{"compound": "(10-10) hexagonal intermetallic Sc6ZnBi2 surface", "space_group": "P-62m", "system": "film thickness 13.5 Å", "method": "r2SCAN", "calculated E_g [eV]": 0.00}
{"compound": "GaInAs2", "space_group": "Pmc21", "system": "(110) surface, 10.7 Å film", "method": "sX-LDA", "calculated E_g [eV]": 1.14, "observed": "Ga0.5In0.5As (alloy): band gap = 0.8 eV (polycrystal, 100 K, direct, n = 5e16 to 2.5e18 cm-3, photoconductivity)"}